Computed values

r2SCAN meta-GGA run on orthorhombic SnSeS [Imma], (110) surface plane, thickness t = 8.0 Å finished: EA = 5.05 eV
SCAN run on rhombohedral Ga3Al2P2As3 [R3m], (11-20) surface plane, thickness t = 6.0 Å finished: EA = 4.91 eV
DFT (PBE) run on SnGeO4 [P-421m], (100) surface, 9.2 Å film finished: EA = 6.27 eV
HSE06@PBE run on BN [P-6m2], sheet, 3 layers finished: EA = 0.86 eV [measured: BN (cubic, F-43m): electron affinity = -0.3 eV]
LAK run on rutile GeO2 [P42/mnm], (100) surface, 11.2 Å film finished: EA = 6.29 eV
DFT (PBE) run on As2Se3 (diarsenic triselenide), atomically thin sheet finished: EA = 4.51 eV
HSE06 hybrid DFT run on Bi2InSbS2Te4, atomically thin sheet (remark: doubtful) finished: EA = 4.29 eV
DFT (PBEsol) run on cotunnite-type SrH2 [Pnma], (001) surface, 7.2 Å film finished: EA = 1.39 eV
rev-vdW-DF2 run on PbBr2 [P-3m1], sheet, 3 layers finished: EA = 4.53 eV
DFT-LDA run on Ga6Te2SeS3, sheet (remark: doubtful) finished: EA = 4.72 eV
HSEsol run on rhombohedral Sb2SeTe2 [R3m], atomically thin sheet, 1L (remark: doubtful) finished: EA = 4.05 eV
r2SCAN+D3(BJ)-ATM run on hexagonal KSrCO3F [P-6m2], (11-20) surface plane, thickness t = 13.1 Å finished: EA = 1.46 eV
SCAN run on orthorhombic Pb3Sn2Se2Te3 [Imm2], (010) surface plane, thickness t = 12.5 Å finished: EA = 3.53 eV
r2SCAN meta-GGA run on R-diniobium pentoxide, (110) surface plane, thickness t = 11.0 Å finished: EA = 4.20 eV [measured: Nb2O5 (phase not stated): electron affinity = 4.25 eV]
PBEsol+D3(BJ) run on trigonal Cd2AsCl [P3m1], (11-20) surface plane, thickness t = 4.4 Å finished: EA = 3.72 eV
r2SCAN+D4 run on tetragonal LiOH (anhydrous lithium hydroxide) [P4/nmm], atomically thin sheet, layer count 2 finished: EA = 0.62 eV
r2SCAN meta-GGA run on tetragonal AgO4I [I-42m], (100) surface plane, thickness t = 13.0 Å finished: EA = 6.47 eV
DFT-LDA run on 4H-carborundum, (10-10) surface plane, 5.4 Å thick hydrogen-passivated film finished: EA = 1.87 eV
r2SCAN+D3(BJ) run on 24H-cadmium diiodide [P3m1], atomically thin sheet, layer count 4 finished: EA = 3.83 eV
PBEsol+D3(BJ) run on Zn2AsBr [R3m], (11-20) surface, 4.1 Å film finished: EA = 2.98 eV
HSE06 hybrid DFT run on ThOS [P4/nmm], (100) surface, 3.9 Å film finished: EA = 2.74 eV
r2SCAN+D4 run on monoclinic Bi3SbTe6 [Cm], atomically thin sheet, layer count 2 (remark: doubtful) finished: EA = 4.35 eV
DFT-LDA run on altaite (lead monotelluride), (001) surface plane, thickness t = 16.4 Å finished: EA = 4.13 eV [measured: PbTe (cubic, Fm-3m): electron affinity = 4.6 eV (298 K)]
SCAN run on rhombohedral ordered AlAs0.5Sb0.5 [R3m], (11-20) surface plane, thickness t = 8.4 Å finished: EA = 4.24 eV
vdW-DF-cx run on AlGa5Se6, atomically thin sheet (remark: doubtful) finished: EA = 3.73 eV
r2SCAN meta-GGA run on ZnSnO3 (zinc tin trioxide), thin film exposing the (001) face, thickness: approx. 12 Å finished: EA = 5.94 eV
PBE+D3(BJ) run on monoclinic ordered GaTe0.5Se0.5 [Cm], atomically thin sheet, 1L (remark: doubtful) finished: EA = 3.96 eV
HSE06@PBE run on monoclinic ordered CdSe0.25Te0.75 [Cm], (010) surface plane, thickness t = 4.6 Å finished: EA = 3.29 eV
DFT-LDA run on rhombohedral Zn2Ti3O8 [R-3m], (0001) surface plane, thickness t = 4.7 Å finished: EA = 4.33 eV
PBEsol+D3 run on Bi2Sb2SeTe2S3, atomically thin sheet (remark: doubtful) finished: EA = 4.81 eV
DFT (PBEsol) run on rock-salt ZnO [Fm-3m], (001) surface, 8.5 Å film finished: EA = 4.38 eV [measured: ZnO (P63mc): electron affinity = 4.2 eV]
DFT-LDA run on Bi2Sb2SeTe5, atomically thin sheet finished: EA = 4.81 eV